Within rev-vdW-DF2//r2SCAN+rVV10, V(NEtMe)4 adsorbed on α-cristobalite SiO2(101) with 4.9 single silanols per nm² (coverage 0.61 per nm², intact) (remark: the same calculation in r2SCAN+rVV10 missed its lab check) is found to have an adsorption energy E_ads (negative = exothermic) of -0.95 eV.
Within ωB97M-V//r2SCAN+rVV10, Sn(NMe2)4 adsorbed on hydroxylated monoclinic HfO2(-111), with 2.3 terminal OH, 2.3 bridging OH and 2.3 H2O per nm² (coverage 0.76 per nm², intact) (remark: not checked against measurements; at best metastable, as a reacted form is lower in r2SCAN+rVV10; a bond of the surface opens) is found to have an adsorption energy E_ads (negative = exothermic) of -1.63 eV.